Q: What does RPBE give for GeSi$_{3}$O$_{8}$ (space group No. 5) (-1% [010] uniaxial strain)?
A: The harmonic mean of the directional hole effective masses is 2.450 m_0, the elastic strain energy is 0.382 meV atom⁻¹ and the stress along the uniaxial loading direction (positive for tension) is -0.499 GPa.